{"compound": "GdCsS2", "space_group": "No. 194", "system": "neutral Gd monovacancy, supercell of 32 atoms", "method": "r2SCAN", "calculated energy separation between the highest filled and lowest empty states [eV]": 0.000}
{"compound": "Ge2N2O", "space_group": "No. 8", "system": "W on the Ge site, 1-in-12 replacement", "method": "HISS", "calculated energy separation between the highest filled and lowest empty states [eV]": 2.591, "net spin magnetic moment per cell [μB]": 2, "largest local magnetic moment (spin contribution) [μB]": 0.891}